Simulation summary

Crystal  Symmetry  Method  Result
strontium rhodium hydride Sr2RhH5  I4mm, tetragonal  r2SCAN  effective mass of conduction electrons within the a–b plane 0.83 m_0; electron effective mass along c 0.61 m_0
cesium tantalum vanadium oxide CsTaV2O8  P21/m, monoclinic  r2SCAN  me* along b 2.2 m_0; electron effective mass in a direction tilted 6 degrees from the a axis 4.5 m_0; electron effective mass in a direction tilted 6 degrees from the perpendicular to the ab plane 24 m_0
BiF7Ge  P21, monoclinic  r2SCAN  me* along b 0.70 m_0; effective mass of conduction electrons along a direction inclined 22° to the reciprocal lattice vector a* 0.72 m_0; electron effective mass along a direction 10° from [10−1] 2.0 m_0
C8H2O3Br2  P-1, triclinic  r2SCAN+rVV10  electron effective mass along a direction 10° from [111] 2.7 m_0; electron effective mass along a direction 10° from [1−10] 11 m_0; electron effective mass along a direction 12° from [11−1] 18 m_0